Simulation summary

* Ca3In2O6 (I4/mmm): DFT (LDA) electron effective mass m* 0.30 m_0
* CaAg₂SnS₄ (I4̄2m): PBEsol+D3 electron effective mass m* 0.22 m_0
* C₄Cl₃CoO₄Si (R3), [112̄0] axis strained uniaxially by +1.5%: rVV10 electron effective mass m* 3.58 m_0
* Rb₂ZnHgF₆ (Fm3̄m): rMS-RPBEl electron effective mass m* 0.44 m_0